DFT results

Crystal  Symmetry  Case  Method  Remark  Density of states within about 0.2 eV of the Fermi level [states/eV per atom]  Mean Fermi velocity [10⁵ m/s]
WMo  R-3m  at 3 GPa  WC  doubtful: the k-mesh, or the interpolation on it, may be too coarse  0.774  6.822